Calculated properties

crystal & symmetry & case & method & remark & surface energy [J/m2] \\
\hline
L11 PtPd & - & (11$\bar{2}$0) surface, 8.4 Å film & GGA-PBE & - & 1.80 \\
tetragonal Bi1 Sr2 & I4/mmm & (100) surface, 10.1 Å film & GGA-PBEsol & - & 0.50 \\
rhombohedral C2 P1 Ta1 & R3m & (11$\bar{2}$0) surface, 15.2 Å film & rev-vdW-DF2 & doubtful: it includes the strain energy of another functional's geometry & 0.93 \\
Zr2CS MAX phase & P63/mmc & (11-20) surface, 8.5 Å film & GGA-PBEsol & - & 2.48 \\
orthorhombic Co1 Ni2 Si6 & Immm & (100) surface, 7.6 Å film & GGA-PBE & - & 1.35 \\
orthorhombic Al3 P1 Sb2 & Imm2 & (100) surface, 6.3 Å film & GGA-PBEsol & - & 0.72 \\
β-Sn$_{3}$N$_{4}$ & P6$_{3}$/m & (0001) surface, 5.2 Å film & r2SCAN+D3(BJ)+SOC & doubtful: it includes the strain energy of another functional's geometry & 1.99 \\
orthorhombic Ni1 Ru1 Si2 & Pmn2$_{1}$ & (010) surface, 10.9 Å film & LAK & doubtful: it includes the strain energy of another functional's geometry & 2.64 \\
orthorhombic As1 Ga1 Ni1 Pd1 & Pmn2$_{1}$ & (010) surface, 16.9 Å film & GGA-PBEsol & - & 1.50 \\
rhombohedral ordered Ga$_{0.5}$Al$_{0.5}$P & R3m & (11$\bar{2}$0) surface, 5.8 Å film & GGA-PBE & doubtful: it includes the strain energy of another functional's geometry & 0.89 \\
rhombohedral As1 Ga1 In1 N1 & R3m & (11$\bar{2}$0) surface, 5.4 Å film & r²SCAN & - & 0.19 \\
monoclinic Mn2 O7 V2 & C2/m & (110) surface, 10.0 Å film & GGA-PBEsol & - & 0.62 \\
MgCdZnO3 & P3m1 & (11-20) surface, 10.1 Å film & MACE-MPA-0+D3(BJ) (machine-learned potential) & - & 1.14 \\
tetragonal Bi2 O2 Se1 & I4/mmm & (101) surface, 11.1 Å film & GGA-PBE & doubtful: it includes the strain energy of another functional's geometry & 0.46 \\
monoclinic ordered Ga$_{0.5}$Al$_{0.5}$As$_{0.5}$P$_{0.5}$ & Cm & (010) surface, 5.9 Å film & SevenNet-0 (machine-learned potential) & - & 0.69 \\
trigonal Br1 I2 K3 & P$\bar{3}$m1 & (10$\bar{1}$0) surface, 17.2 Å film & GGA-PBE & - & 0.23 \\
L21 NbRu$_{2}$Al & - & (110) surface, 4.3 Å film & r²SCAN & - & 2.64 \\
tetragonal Ag1 Ti2 & I4/mmm & (101) surface, 11.4 Å film & GGA-PBEsol & doubtful: it includes the strain energy of another functional's geometry & 2.07 \\
monoclinic Cu1 Ni1 & C2/m & (110) surface, 7.1 Å film & r²SCAN & doubtful: it includes the strain energy of another functional's geometry & 2.23 \\
In2AlAsSb2 & P3m1 & (11-20) surface, 6.6 Å film & PET-MAD-S 1.6 (machine-learned potential) & - & 0.49 \\
hexagonal Co6 Ge6 Ti1 & P6/mmm & (10$\bar{1}$1) surface, 3.8 Å film & PET-OMat-S (machine-learned potential) & - & 1.35 \\
D03-ordered Fe$_{3}$Al & - & (110) surface, 4.0 Å film & DFT-LDA & doubtful: it includes the strain energy of another functional's geometry & 2.80 \\
monoclinic ordered Ge$_{0.5}$Si$_{0.5}$O$_{2}$ & P2$_{1}$/c & (001) surface, 9.3 Å film & PBEsol+D3(BJ) & doubtful: it includes the strain energy of another functional's geometry & 2.16 \\
rhombohedral F4 Na1 Y1 & R$\bar{3}$m & (11$\bar{2}$0) surface, 3.8 Å film & WC & doubtful: it includes the strain energy of another functional's geometry & 0.37 \\